First-principles data

La4AgTe3 [P2/c] by r2SCAN+rVV10 → bulk modulus 57 GPa
GaPrTe₂ [Cmcm, #63] by r2SCAN+rVV10 → bulk modulus 51 GPa